* Y3GaC in Pm-3m, (110) surface, ending in half a plane of Y over YGaC: r2SCAN meta-GGA surface energy 1.27 J/m²
* In₂V₂O₇ in Cm, no. 8, (010) surface, In termination above 2 O, from the bulk band edges: HSE06 hybrid DFT E_vac − E_CBM 3.83 eV
* Sn₃GeO₈ in Immm, no. 71, dysprosium incorporated on the tin sublattice, site 2a at 0 0 0: r2SCAN with HSE06 band edges (remark: further charges may be stable) photoluminescence linewidth at 300 K for recombination of a conduction-band electron with the defect in charge state 0 0.65 eV
* La₂Co₃NiP₄ in P4̄m2, no. 115, (101) surface, a half-occupied layer of La termination above NiP: r2SCAN meta-GGA vacuum work function 2.70 eV